Calculations on MgZnO2(010) (space group Pmc2_1, No. 26) (22.4 Å thin film) with r²SCAN+rVV10 yield an E_surf of 1.58 J/m².
With LDA, we obtain for a neutral Si vacancy in stishovite (SiO2) (space group P42/mnm) (24-atom cell) (remark: doubtful: the moment doesn't fit the electron count, so bands are partly filled on this k-mesh) a M_tot per cell of 2.984 μB and a maximum spin magnetic moment on a single atom of 0.516 μB.
With r²SCAN, we obtain for an aluminum substitutional on silicon (Al_Si) (site 2 of 2) in SnSi5C6 (space group P31m, No. 157) (sublattice concentration 1/15) a cell length a of 5.475 Å, a c of 5.190 Å, an average of the 4 shortest interatomic distances from the doping site of 2.011 Å and a relative variation of the volume per atom of 0.874 %.
Calculations on a silicon substitutional on phosphorus (Si_P) (next to 3 Ga and 1 In) in InGaPAs (space group Cm, No. 8) (sublattice concentration 1/8) with RPBE (remark: doubtful: it includes the strain energy of another functional's geometry) yield a substitution energy E_sub of 1.32 eV.
With rVV10, we obtain for Sc3Pb (space group I4/mmm, No. 139) (remark: doubtful: it includes the strain energy of another functional's geometry) a formation enthalpy of -0.20 eV atom⁻¹.
Calculations on BaSnGe2(001) (space group Cmcm, No. 63) (10.4 Å thin film) with PBE yield a total density of states (TDOS) at E_F of 0.187 states/eV per atom.
Calculations on a cobalt substitutional on nickel (Co_Ni) in pyrite-type NiS2 (space group Pa-3, No. 205) (sublattice concentration 1/8) with MACE-MPA-0 (machine-learned potential) yield a substitution energy E_sub of -0.27 eV.
With r²SCAN, we obtain for Mo substituting for Sb in BSbO4 (space group I41/amd) (12.5% Mo) a cell length a of 6.242 Å, a c of 5.524 Å, an average of the 8 shortest interatomic distances from the doping site of 2.063 Å and a relative variation of the volume per atom of -0.183 %.
Calculations on a neutral vacancy on the tungsten sublattice (V_W) (site 2 of 3) in TaW3S7Se (space group P3m1, No. 156) (36-atom supercell, elemental reference states) with rev-vdW-DF2 (remark: doubtful: it includes the strain energy of another functional's geometry) yield a formation enthalpy of 5.72 eV.
With HSE06, we obtain for a two-dimensional (2D) nanosheet of BiSbSeTe2 (space group R3m, No. 160) (3 monolayers) (remark: doubtful) an EA of 5.49 eV.
Calculations on Hf2SnGeO8 (space group Pm, No. 6) with LDA yield an average distance between Sn and its 7 nearest neighbours of 2.150 Å and an average distance between Ge and its 7 nearest neighbours of 2.065 Å.
With SCAN, we obtain for neutral interstitial niobium (Nb_i) in Y2TaNbO8 (space group C2, No. 5) (calculated in a cell of 24 atoms) a M_tot per cell of 1 μB and a maximum spin magnetic moment on a single atom of 0.354 μB.